First-principles data

trigonal Ca1 Se3 Sn2 (P-3m1, no. 164) was studied in r2SCAN, where its enthalpy of formation equals -1.01 eV atom⁻¹.

Within RPA@PBEsol, cubic Co2 Ga1 Ge1 (Fm-3m, no. 225) (remark: doubtful: it includes the strain energy of another functional's geometry) is found to have an enthalpy of formation of -0.07 eV atom⁻¹.

Within optB86b-vdW, hexagonal Au1 Bi1 Sr1 (P63mc, no. 186) (remark: doubtful: it includes the strain energy of another functional's geometry) is found to have an enthalpy of formation of -0.75 eV atom⁻¹.

Within r2SCAN, trigonal As1 Hf1 P1 Rh2 (P3m1, no. 156) ((1,1) superlattice) is found to have an enthalpy of formation of -0.88 eV atom⁻¹.